Crystal  Space group  Theory  Energy of mixing from CaCuTeF and CaAgTeF in the P4/nmm structure [meV/atom]
Ca2CuAgTe2F2  P-4m2  PET-MAD-S 1.6+D3(BJ) (machine-learned potential)  25.48